{"compound": "NiPtAuTa", "space_group": "#119", "method": "PET-OMat-S (machine-learned potential)", "G_Hill [GPa]": 53.72, "Hill Young's modulus EH [GPa]": 149.0, "C11 [GPa]": 251.5, "C12 [GPa]": 225.2, "C13 [GPa]": 178.9, "C33 [GPa]": 311.9}
{"compound": "palladium diarsenide", "space_group": "#58", "method": "PET-MAD-S 1.6 (machine-learned potential)", "G_Hill [GPa]": 50.97, "Hill Young's modulus EH [GPa]": 132.3, "Poisson's ratio νH in the Hill approximation": 0.298, "longitudinal sound velocity vl (polycrystalline) [km/s]": 4.862, "shear sound speed (polycrystalline) [km/s]": 2.608, "θD^el [K]": 325.4}